Simulation summary

| Crystal | Symmetry | Functional | Energy of mixing ΔE$_{mix}$ (reference states: CdSe and MgSe, both in space group P63mc) [meV/atom] |
|---|---|---|---|
| orthorhombic Cd$_2$MgSe$_3$ | Cmc2$_1$, No. 36 | PET-OMAD-S (machine-learned potential) | 2.485 |